{"compound": "monoclinic HfO₂", "space_group": "P2₁/c, monoclinic", "system": "Sr(Hf)-Hᵢ, total magnetic moment 1 μB for q = +2 and 0 μB for q = +1, metastable configuration at q = +1", "method": "HSE06 hybrid DFT", "remark": "the host also self-traps holes; such energies were too low in their lab check", "vertical photoionization energy (hole release from charge +2) [eV]": 1.78}